First-principles data

Calculations on an ordered monolayer of the amine C4H11N (R-NH2 → RNH2*, R = butyl) on bare tetragonal SrTiO3(001), SrO-ended with BEEF-vdW on rev-vdW-DF2 geometries (remark: this kind of calculation missed its lab check) yield a packing density with the lowest energy per molecule (out of 3.3 and 4.95) of 4.95 molecules/nm².

Calculations on an Co atom dissolved interstitially in amorphous As2Se3 (charge -1, Fermi level at mid-gap, mean over cells' lowest sites) with PBEsol on r²SCAN geometries (remark: not checked against measurements; a learned potential made the glass; the guest binds to a flaw of the glass in some cells) yield a solution energy (against bulk Co) of 0.08 eV and a solution energy (against a free Co atom) of -5.74 eV.

Calculations on Ba-Ta co-doped Pbcn ZrO2 (6.25 cat.% Ba, 12.5 cat.% Ta) (stress-free, one quasi-random Zr26Ta4Ba2O64 cell) with HSE06 on r²SCAN+rVV10 geometries (remark: not checked against measurements) yield a highest filled level relative to the polar Pca21 phase's (aligned at the anions) of -0.54 eV and a lowest empty level relative to the polar Pca21 phase's (aligned at the anions) of 0.10 eV.

Calculations on gaseous PtO2 (name: platinum dioxide) with binary-encounter-Bethe (BEB) theory on G0W0 levels//ωB97X-D3(BJ) (remark: not checked against measurements) yield an electron-impact ionization rate coefficient (Maxwellian electrons, kT = 2 eV) of 9e-17 m³/s, an electron-impact ionization rate coefficient (Maxwellian electrons, kT = 3 eV) of 9.8e-16 m³/s, an electron-impact ionization rate coefficient (Maxwellian electrons, kT = 5 eV) of 7.9e-15 m³/s and an electron-impact ionization rate coefficient (Maxwellian electrons, kT = 10 eV) of 4.7e-14 m³/s.

With rev-vdW-DF2, we obtain for Ru(acac)2(CO)2 adsorbed on Ru(10-11) (acac: acetylacetonate) (remark: this method missed its lab check on binding energies) a harmonic free energy of adsorption at 10 Pa (200 °C) of -2.96 eV, a harmonic free energy of adsorption at 10 Pa (300 °C) of -2.58 eV and a harmonic free energy of adsorption at 10 Pa (400 °C) of -2.21 eV.

Calculations on interstitial H in amorphous In-Hf oxide (In:Hf = 5:1) (155-atom sample no. 2) with HSE06 (relaxed in HSE06) + transition-state theory with r²SCAN prefactors (remark: a learned potential made the glass; the activation energy is too high, to judge by measurements on In-Ga-Zn oxides) yield an activation energy of the defect's diffusivity (charge +1, 100 to 400 °C) of 1.13 eV and a log10 of the diffusivity's Arrhenius prefactor in cm²/s (charge +1, 100 to 400 °C) of -1.5.

Calculations on the B-N pair (B_Ga–N_i) in alpha-gallium nitride (charge -1, Cs symmetry, local vibrational mode: the highest of 10, shared by the defect's N and B) with r²SCAN yield an isotope shift of the harmonic wavenumber (¹⁰B in place of ¹¹B at the defect's B) of 22.7 cm-1, an isotope shift of the harmonic wavenumber (¹⁵N in place of ¹⁴N at the defect's N) of -23.0 cm-1 and an isotope shift of the harmonic wavenumber (¹⁵N in place of ¹⁴N at an N 1.48 Å from the defect's N) of -2.8 cm-1.

Calculations on the Ga-N pair (GaAl–NO) in α-alumina (in its lowest form at each charge) with r²SCAN (remark: not checked against measurements) yield a relaxation volume (charge 0) of 5.1 Å³.

Calculations on an ordered alloy formed by replacing 1 out of every 16 W atoms with S in tungsten (W) [Im-3m, #229] (neutral W15S cell of symmetry P4mm, in tension along [100], other stresses relaxed) with r²SCAN (remark: not checked against measurements; the cell distorts with no load, and only one orientation of that was followed; earlier instabilities weren't tested) yield an ideal tensile strength (first peak of the true stress) of 23.3 GPa, an engineering tensile strain at the peak stress of 11.2 % and a change in the ideal tensile strength from the pure host's of -28.0 %.

Calculations on Bi impurity in purple plague (AuAl2) [Fm-3m, #225] (rich limits set by the pure elements or spontaneous vacancies, ignoring other compounds) with RPBE on r²SCAN geometries (remark: the same calculation in r2SCAN missed its lab check; this route is in doubt) yield an equilibrium activation energy of diffusion by Al vacancies, from its most stable site (Au-rich) of 1.11 eV and an equilibrium activation energy of diffusion by Al vacancies, from its most stable site (Al-rich) of 2.06 eV.

Calculations on SiF4 on the Si-terminated PtSi(011) surface (axes b < a < c) with a precoverage of 10.1 Si per nm² (1.58 nm² cell) with r²SCAN+rVV10//rev-vdW-DF2 (remark: the same calculation in rev-vdW-DF2 missed its lab check on clean surfaces) yield an adsorption energy (negative if bound) of -0.29 eV and a change in adsorption energy from the clean surface (positive if weaker) of -0.01 eV.

With r²SCAN, we obtain for wurtzite-type GaN with magnesium substituted on 16.7% and tin on 16.7% of the cation sites (stress-free, one quasi-random Ga32Mg8Sn8N48 cell, uniform polarization reversal through the layered hexagonal structure) (remark: not checked against measurements) a switching barrier of 352.8 meV per formula unit, an energy of the reversed state relative to the start, with the dopants left in place of -1.0 meV per formula unit and a spontaneous polarization (half the charge switched along c) of 125.6 μC/cm².

With rev-vdW-DF2, we obtain for the reaction Ru(acac)3* → Ru(CH3C(O)CC(CH3)O)(acac)2* + H* on Al-terminated RuAl(100) precovered with 14.9 Al per nm² (1.61 nm² cell, acac: acetylacetonate) (remark: this method missed its lab check on clean surfaces' barriers; the barrier may be far too high, as the path may not begin at the reactant's lowest pose; the layer is metastable; the barrier may be too low, as DFT didn't follow the whole path) an activation barrier from the adsorbed reactant of 1.77 eV and an energy of the transition state relative to the gas-phase reactant of -2.12 eV.

Calculations on the Al-vacancy pair (AlSi–VO) in alpha-quartz silica (net spin 0 μB at charge +1 and 1 μB at charge 0, in a metastable form at charge +1) with HISS (remark: it has rearranged away from the named sites; one charge is never the lowest (negative U); such values missed their lab check) yield a relaxation energy (charge +1, from the geometry of charge 0) of 3.25 eV and a relaxation energy (charge 0, from the geometry of charge +1) of 3.08 eV.

With TASK on r²SCAN geometries, we obtain for SiGe (F-43m) at a substitutional Tl doping level of 3.7×10²⁰ cm⁻³ (Si-site dopant fraction x = 1.56%) (ordered alloy, periodic array of neutral dopants, at the undoped r2SCAN lattice, no spin-orbit coupling) (remark: not checked against measurements) a shift on doping of the lowest level into which the valence band edge splits of -0.454 eV, a spectral weight of the lowest level into which the valence band edge splits of 18 %, a shift on doping of the second-lowest level into which the valence band edge splits of 0.159 eV and a spectral weight of the second-lowest level into which the valence band edge splits of 81 %.

With r²SCAN+rVV10, we obtain for a shorted capacitor of polar (Pca21) Hf0.5Zr0.5O2 (001) between Ti-ended TiN(111) electrodes (8 cation planes thick, ordered alloy, rock-salt TiN strained to fit the film, abrupt single-domain model, polarization counted from cubic fluorite, with Al in place of the metal of the electrode's first plane at its top interface, polarized away from the top interface) (remark: not checked against measurements; the film became distorted at an interface) an out-of-plane zero-field polarization of the structure in the film's middle (counted from cubic fluorite) of 51.5 μC/cm², an electric displacement field in the film's middle of 50.4 μC/cm², an out-of-plane strain in the film's middle (relative to the bulk at the same in-plane lattice) of 0.2 % and a mean out-of-plane polar cation-anion offset in the bulk of 0.29 Å.